Calculated properties

## rhombohedral V2CGe in R3m, neutral v_C, 28-atom cell, from the pure elements
DFT (LDA) results
remark: doubtful: it includes the strain energy of another functional's geometry
formation energy: 2.11 eV